Computed values

- chalcopyrite GaInP2(102) surface (I-42d): r²SCAN+rVV10 specific surface energy 0.93 J m-2
- AuIrTh2 (R-3m): DFT-r2SCAN bulk modulus K 97 GPa
- BaSb2B2O7 (R32): harmonic phonons in HSE06 (as a correction to r²SCAN's) minimum Γ-point optical mode frequency with the HSE06 hybrid functional (imaginary modes negative) 73 cm^-1, highest Γ-point phonon frequency without LO-TO splitting (HSE06) 1022 cm^-1, minimum phonon frequency over cell-doubling q-points from HSE06 (negative values denote imaginary frequencies) 37 cm^-1, HSE06 most negative phonon frequency (0 if no imaginary modes) 0 cm^-1, HSE06 maximum phonon frequency ω_max 1065 cm^-1, average phonon frequency (HSE06) 458 cm^-1
- Al2Ag2Te3S (C2): Boltzmann equation in r²SCAN+rVV10 coherence fraction κC/(κP + κC) at room temperature in vdW-corrected r2SCAN 8.30 %, lattice thermal conductivity anisotropy ratio κ_max/κ_min at room temperature (BTE, r2SCAN) 1.39, r2SCAN BTE phonon thermal conductivity κph in the direction of poorest heat conduction at room temperature 0.77 W/(m K), r2SCAN+vdW average phonon linewidth-to-frequency ratio at room temperature 3.2 %, κl,avg (300 K, phonon BTE, r2SCAN) 0.95 W/(m K)
- Al5ZnO8 (F-43m): DFT-PBEsol volume per atom 9.6 Å3/atom
- CuV(PO4)2 (P21/m): r²SCAN+U elastic shear modulus 44 GPa, E 104 GPa
- Ga2Bi2Se5 (P-3m1): r²SCAN+rVV10 bulk modulus K 40 GPa
- PaScS4 (R-3m): r²SCANh, of the electrons alone, at long wavelengths n_max − n_min 0.093, refractive index n 3.109